{"compound": "a-HfLaSiON (27.4 at.% Hf, 9 at.% La, 2.7 at.% Si, 34.7 at.% O and 26.1 at.% N)", "method": "r²SCAN+rVV10", "remark": "a learned potential made the glass", "density [g/cm3]": 8.537, "Young's modulus (Y) [GPa]": 135, "avg. CN of cations": 5.87, "mean bond length ⟨d⟩ [Å]": 2.222, "formation energy relative to the pure elements [eV atom⁻¹]": -2.79}
{"compound": "a-Ge-Se-Te (31 at.% Se and 19 at.% Te, balance Ge)", "method": "r²SCAN with HSE06's shift", "remark": "a learned potential made the glass", "n(1550 nm)": 4.156}
{"compound": "a-SiC0.099 (density 2.293 g/cm³)", "method": "r²SCAN with HSE06's shift", "remark": "a learned potential made the glass; this method failed a lab check: refractive index", "n(633 nm)": 4.017}
{"compound": "amorphous indium gallium tin zinc oxide (In0.33Ga0.26Sn0.22Zn0.19O1.515)", "method": "r²SCAN", "remark": "a learned potential made the glass", "static dielectric constant ε0": 15.3}
{"compound": "amorphous Al52Zr33La15 oxide", "method": "r²SCAN", "remark": "a learned potential made the glass", "static dielectric constant ε0": 16.3}
{"compound": "amorphous In42Sn27Ge18Si13 oxide", "method": "r²SCAN with HSE06's shift", "remark": "a learned potential made the glass", "computed Tauc gap energy ET [eV]": 2.76, "n(633 nm)": 1.956}
{"compound": "amorphous aluminum titanium tantalum zirconium oxide (Al0.74Ti0.13Ta0.07Zr0.06O1.665)", "method": "r²SCAN+rVV10", "remark": "a learned potential made the glass", "density [g/cm3]": 4.004, "Young's modulus (Y) [GPa]": 146, "avg. CN of cations": 4.95, "mean bond length ⟨d⟩ [Å]": 1.870, "formation energy relative to the pure elements [eV atom⁻¹]": -3.24}
{"compound": "amorphous tantalum zirconium niobium oxide (Ta0.75Zr0.19Nb0.06O2.405)", "method": "r²SCAN with HSE06's shift", "remark": "a learned potential made the glass", "computed Tauc gap energy ET [eV]": 4.72, "n(633 nm)": 2.110}
{"compound": "a-Al-B-O (cation ratio Al:B = 67:33)", "method": "r²SCAN+rVV10", "remark": "a learned potential made the glass", "density [g/cm3]": 2.816, "Young's modulus (Y) [GPa]": 117, "avg. CN of cations": 4.10, "mean bond length ⟨d⟩ [Å]": 1.704, "formation energy relative to the pure elements [eV atom⁻¹]": -2.98}
{"compound": "a-Se-Te-As-Ge (28 at.% Te, 21 at.% As and 21 at.% Ge, balance Se)", "method": "r²SCAN", "remark": "a learned potential made the glass", "static dielectric constant ε0": 13.0}
{"compound": "amorphous indium tin zirconium oxide (In0.47Sn0.3Zr0.23O1.765)", "method": "r²SCAN+rVV10", "remark": "a learned potential made the glass", "density [g/cm3]": 6.531, "Young's modulus (Y) [GPa]": 119, "avg. CN of cations": 5.96, "mean bond length ⟨d⟩ [Å]": 2.128, "formation energy relative to the pure elements [eV atom⁻¹]": -2.23}
{"compound": "a-SiScAlTiON (14.2 at.% Si, 11 at.% Sc, 10.2 at.% Al, 3.9 at.% Ti, 45.4 at.% O and 15.1 at.% N)", "method": "a learned potential", "density [g/cm3]": 3.119, "total atom concentration [atoms/nm³]": 81.71, "cation coordination number (average)": 4.674}
{"compound": "a-Se-Te-Si (26.7 at.% Te and 19 at.% Si, balance Se)", "method": "HSE06", "remark": "a learned potential made the glass", "computed band gap excluding tail states [eV]": 1.97}
{"compound": "a-HfLaON (23.9 at.% Hf, 16.6 at.% La, 32.7 at.% O and 26.7 at.% N)", "method": "r²SCAN+rVV10", "remark": "a learned potential made the glass", "density [g/cm3]": 8.094, "Young's modulus (Y) [GPa]": 107, "avg. CN of cations": 5.84, "mean bond length ⟨d⟩ [Å]": 2.294, "formation energy relative to the pure elements [eV atom⁻¹]": -2.77}
{"compound": "amorphous Si39Hf36Al25 oxide", "method": "r²SCAN with HSE06's shift", "remark": "a learned potential made the glass", "computed Tauc gap energy ET [eV]": 5.97, "n(633 nm)": 1.726}
{"compound": "amorphous Ge44Ga20Se36", "method": "r²SCAN+rVV10", "remark": "a learned potential made the glass", "density [g/cm3]": 4.955, "Young's modulus (Y) [GPa]": 54.8, "average coordination number Z": 3.49, "mean bond length ⟨d⟩ [Å]": 2.477, "formation energy relative to the pure elements [eV atom⁻¹]": -0.181}